Computed values

When a parallel GaSe homobilayer undergoing a sliding-induced stacking transition from AbbA BccB to AbbA CaaC (at -2% biaxial strain, sites lettered from the bottom, anions in capitals) is calculated with rev-vdW-DF2 (remark: not checked against measurements), the unit-cell parameter frozen at the single-layer value for the imposed strain is 3.707 Å, the change in electrostatic potential difference across the slab (vacuum above minus vacuum below) is 49.6 mV, the switchable 2D polarization (half the absolute change in out-of-plane dipole moment per unit area) is 0.220 pC/m, the 2D stiffness coefficient C11 of a single layer is 83.8 N/m and the 2D stiffness coefficient C12 of a single layer is 21.6 N/m.